| crystal | theory | remark | result |
|---|---|---|---|
| 1T-PtSe$_2$ monolayer, free-standing, with one top-side Se point vacancy and one Ir atom | RPBE on r2SCAN+rVV10 geometries | the same calculation in r2SCAN+rVV10 missed its lab check; may not be converged | transition-state energy for penetration relative to the free atom -1.87 eV; transition-state energy for passing through the sheet, relative to an adatom on the pristine sheet 1.28 eV |
| one Mn atom on unsupported monolayer h-BN with one missing N atom | HSE06+rVV10 on r2SCAN+rVV10 geometries | the same calculation in r2SCAN+rVV10 missed its lab check; the top is a crossing of two electronic states | transition-state energy for penetration relative to the free atom 1.09 eV; transition-state energy for passing through the sheet, relative to an adatom on the pristine sheet 1.27 eV |
| one calcium atom on an unsupported 1H-phase MoS$_2$ monolayer with one sulfur vacancy on the upper side | HSE06+rVV10 on r2SCAN+rVV10 geometries | the same calculation in r2SCAN+rVV10 missed its lab check; an electronic state is unsure | transition-state energy for penetration relative to the free atom 3.34 eV; transition-state energy for passing through the sheet, relative to an adatom on the pristine sheet 4.88 eV |
| one Pd atom on free-standing monolayer h-BN with a four-atom hole (one N and its three neighbours) whose 6 rim atoms are replaced by O | RPBE on r2SCAN+rVV10 geometries | the same calculation in r2SCAN+rVV10 missed its lab check | transition-state energy for penetration relative to the free atom 0.51 eV; transition-state energy for passing through the sheet, relative to an adatom on the pristine sheet 0.99 eV |
| one tantalum atom on an unsupported 1H-phase MoSe$_2$ monolayer with one selenium vacancy on the upper side | HSE06+rVV10 on r2SCAN+rVV10 geometries | the same calculation in r2SCAN+rVV10 missed its lab check; the path crosses beside the opening | transition-state energy for penetration relative to the free atom -2.23 eV; transition-state energy for passing through the sheet, relative to an adatom on the pristine sheet 0.16 eV |
| single Na adatom on suspended graphene with one C vacancy, biaxially stretched by 2% | RPBE on r2SCAN+rVV10 geometries | the same calculation in r2SCAN+rVV10 missed its lab check; the saddle is unconfirmed | transition-state energy for penetration relative to the free atom 3.28 eV |
| one Br atom on free-standing monolayer h-BN with a divacancy | HSE06-D3(BJ) on r2SCAN+rVV10 geometries | r2SCAN+rVV10 missed the one such barrier measured; bonds of the sheet break open; partly strain, at r2SCAN+rVV10's lattice constant | transition-state energy for permeation relative to the free atom -2.94 eV; energy relative to ½ Br2 (at the transition state for passing through) -1.79 eV; energy relative to an adatom on the pristine sheet (at the transition state for passing through) -2.52 eV |
| one Ta atom on free-standing monolayer 1H-MoS2 with O in place of both S atoms of one column | rev-vdW-DF2 on r2SCAN+rVV10 geometries | the same calculation in r2SCAN+rVV10 missed its lab check | transition-state energy for penetration relative to the free atom -2.50 eV; transition-state energy for passing through the sheet, relative to an adatom on the pristine sheet 0.67 eV |
| one tantalum atom on free-standing monolayer 1H-WSe$_2$ with a vacancy of one tungsten and all its six selenium neighbours | rev-vdW-DF2 on r2SCAN+rVV10 geometries | the same calculation in r2SCAN+rVV10 missed its lab check; may not be converged; the empty opening is metastable | transition-state energy for penetration relative to the free atom -9.04 eV; transition-state energy for passing through the sheet, relative to an adatom on the pristine sheet -7.21 eV |
| one Nb adatom on free-standing monolayer h-BN with a tetravacancy (one N and its three neighbours removed) with O substituted at all 6 rim sites | rev-vdW-DF2 on r2SCAN+rVV10 geometries | the same calculation in r2SCAN+rVV10 missed its lab check; the top is a crossing of two electronic states | transition-state energy for penetration relative to the free atom -0.68 eV; transition-state energy for passing through the sheet, relative to an adatom on the pristine sheet 0.35 eV |
| one V atom on free-standing pristine monolayer 1H-WS2 | RPBE on r2SCAN+rVV10 geometries | the same calculation in r2SCAN+rVV10 missed its lab check | transition-state energy for penetration relative to the free atom 1.63 eV |
| 1T-SnS$_2$ monolayer, free-standing, with one top-side S point vacancy and one Hf atom | rev-vdW-DF2 on r2SCAN+rVV10 geometries | the same calculation in r2SCAN+rVV10 missed its lab check; may not be converged; the highest hop lies on one face, not in the crossing | transition-state energy for penetration relative to the free atom -6.24 eV; transition-state energy for passing through the sheet, relative to an adatom on the pristine sheet 0.63 eV |